First-principles data

At the PBEsol level, Nb4VC2N3 (Cm) (-1% biaxial strain in the (001) plane) shows an electronic DOS in a window of about ±0.2 eV centered on the Fermi energy of 0.466 states/eV per atom, a strain-induced change in total energy of 4.194 meV atom⁻¹ and an average of the two in-plane principal stresses (tension taken as positive) of -6.266 GPa.

At the PBE+D3(BJ) level, TaAsCl (R3m) (at 0.5 GPa) shows an electronic DOS in a window of about ±0.2 eV centered on the Fermi energy of 0.459 states/eV per atom.